| compound | symmetry | functional | compression modulus [GPa] |
|---|---|---|---|
| ordered ThAs$_{0.2}$P$_{0.8}$ | Immm | r2SCAN meta-GGA | 114 |
| BaInPb | Pnma | r2SCAN meta-GGA | 32 |
| CuV2O6 | P-1 | r²SCAN+U | 39 |
| ZnSiAsP | Cc | r²SCAN+rVV10 | 88 |
| ZnSnF$_{6}$ | Fm-3m | r2SCAN meta-GGA | 92 |
| SrPdSn3 | I4mm | r2SCAN meta-GGA | 64 |
| NaInSe$_{2}$ | R-3m | r²SCAN+rVV10 | 46 |
| Sc$_{2}$RuAu | Fm-3m | r2SCAN meta-GGA | 137 |
| FeAlSi$_{2}$ | Cmcm | r2SCAN meta-GGA | 164 |
| Ca3SbP | Pm-3m | r2SCAN meta-GGA | 41 |
| Cu$_{2}$CoSiO$_{5}$ | C2/m | r²SCAN+U | 122 |
| HfTa$_{2}$B$_{6}$ | P6/mmm | r2SCAN meta-GGA | 296 |
| OsAl$_{2}$ | I4/mmm | r2SCAN meta-GGA | 206 |
| Sn$_{5}$Se$_{6}$ | C2/m | r²SCAN+rVV10 | 45 |
| CaAl$_{2}$O$_{4}$ | P2$_{1}$/m | r²SCAN+rVV10 | 173 |
| Ti3InO | Cmcm | r2SCAN meta-GGA | 141 |
| K$_{2}$Cu(CO$_{3}$)$_{2}$ | Fdd2 | r²SCAN+rVV10 | 42 |
| D8₈ Mn$_{5}$Si$_{3}$ | - | r2SCAN meta-GGA | 147 |
| Li$_{5}$Ni$_{2}$CoMn$_{2}$O$_{10}$ | P1 | r²SCAN+U | 137 |
| Sb$_{3}$AsTe$_{3}$ | R-3m | r²SCAN+rVV10 | 36 |
| chalcopyrite ZnGeAs2 | I-42d | r2SCAN meta-GGA | 70 |
| ZrMn$_{6}$Si$_{6}$ | P6/mmm | r2SCAN meta-GGA | 173 |
| CsCuO2 | Cmcm | r²SCAN+U | 35 |
| Nd$_{11}$Cu$_{4}$In$_{9}$ | Cmmm | r2SCAN meta-GGA | 59 |
| MgSnN$_{2}$ | I-42d | r2SCAN meta-GGA | 134 |
| LaBiO$_{3}$ | R3c | r2SCAN meta-GGA | 45 |
| Zr$_{3}$Mn$_{4}$Si$_{4}$ | Immm | r2SCAN meta-GGA | 124 |
| Li$_{6}$FeH$_{8}$ | Fm-3m | r2SCAN meta-GGA | 42 |
| C$_{6}$H$_{14}$N$_{4}$ | C2/c | r²SCAN+rVV10 | 12 |
| Mo$_{6}$Fe$_{7}$ | R-3m | r2SCAN meta-GGA | 188 |
| KGa$_{3}$ | I-4m2 | r2SCAN meta-GGA | 39 |
| BiNiO$_{3}$ | P2$_{1}$/c | r2SCAN meta-GGA | 148 |